We ran r2SCAN+rVV10 on Ag1 Br5 Cl4 (I-4) and found that its net magnetic moment μ is 0.00 Bohr magnetons per atom.